Q: What does PBEsol give for Co2PtCu4 (space group R3m) (-3.6% biaxial strain parallel to (0001))?
A: The (0001) out-of-plane strain is 2.790 %.

Q: What does rVV10 give for InGa3N3Sb (space group P3m1) (-2.4% biaxial strain parallel to (0001))?
A: The (0001) out-of-plane strain is 0.619 %.

Q: What does r2SCAN give for Al2Se3 (space group R3) (+0.75% biaxial strain parallel to (0001))?
A: The (0001) out-of-plane strain is -0.383 %.

Task: estimate the LDA result for Mg2ZnO3 (space group P3m1) (+1.6% biaxial strain parallel to (0001)).
Answer: (0001) out-of-plane strain -2.502 %

Task: estimate the PBE result for wurtzite CdS (-0.8% biaxial strain parallel to (0001)).
Answer: (0001) out-of-plane strain 0.693 %

Q: What does PBE give for Ga7Te10 (space group R32) (+2% biaxial strain parallel to (0001))?
A: The (0001) out-of-plane strain is -0.591 %.

Task: estimate the rVV10 result for Ge2SbScTe5 (space group P3m1) (+1.2% biaxial strain parallel to (0001)).
Answer: (0001) out-of-plane strain -0.931 %

Q: What does PBE give for InGaAsSb (space group P3m1) (-1% biaxial strain parallel to (0001))?
A: The (0001) out-of-plane strain is 0.465 %.

Q: What does r2SCAN give for Ru2PtAg (space group P3m1) (+1.5% biaxial strain in the (0001) plane)?
A: The (0001) out-of-plane strain is -1.100 %.

Task: estimate the PBE+D3(BJ) result for HfTiPtSe6 (space group P3m1) (+4.5% biaxial strain parallel to (0001)).
Answer: (0001) out-of-plane strain -3.269 %

Task: estimate the PBE result for Al2InGaO6 (space group P-3m1) (+0.8% biaxial strain parallel to (0001)).
Answer: (0001) out-of-plane strain -0.593 %

Task: estimate the r2SCAN result for shandite Ni3Pb2S2 (-1.5% biaxial strain parallel to (0001)).
Answer: (0001) out-of-plane strain 1.483 %